Formula	Symmetry	System	Theory	Result
Zr₁₂AgAl₃	P4/mmm, no. 123	-	HSE06	DOS within ~0.4 eV of EF 0.739 states/eV per atom
Mg3RhCu2	P4/mmm	(110) surface, 6.6 Å film	r2SCAN	electron work function 4.09 eV
Ti₂CoCu₃Al₂	Pm, no. 6	-	vdW-DF3-opt1	DOS within ~0.4 eV of EF 0.703 states/eV per atom
Sc₃SiC	Pm3̄m, no. 221	-	optB88-vdW	DOS within ~0.4 eV of EF 0.447 states/eV per atom